Calculated properties

Task: estimate the r²SCAN result for S on Si's site with added H near the interface of SiO2 on Si0.75Ge0.25(001) strained to Si (3.9 Å deep in Si0.75Ge0.25, measured from interface 1) (remark: one site in one model; the same calculation in HSE06 missed its lab check).
Answer: +1/0 CTL relative to the Si0.75Ge0.25 VBM 0.45 eV

Q: What does HSE give for B on Si's site with added H near the interface of pseudomorphic Si0.75Ge0.25 on Si(001) (3.4 Å deep in Si0.75Ge0.25, measured from interface 1) (remark: one site in one model; one charge is only metastable; the passivant doesn't stay bonded at the defect; its rebonding leaves an atom further out short of a bond; this method missed its lab check)?
A: The 0/-1 CTL relative to the Si0.75Ge0.25 VBM is 1.55 eV.

Task: estimate the HSE result for P on Si's site with added H near the interface of HfO2/SiO2 on Si0.75Ge0.25(001) strained to Si (2.1 Å into the Si0.75Ge0.25 from interface 1, the upper (001) face of Si0.75Ge0.25 against SiO2) (remark: one site in one model; one charge is only metastable; includes a wider rearrangement of the stack; its depth differs with its charge; this method missed its lab check).
Answer: +2/+1 CTL relative to the Si0.75Ge0.25 VBM -0.27 eV, +2/0 CTL relative to the Si0.75Ge0.25 VBM -0.53 eV and +1/0 CTL relative to the Si0.75Ge0.25 VBM -0.79 eV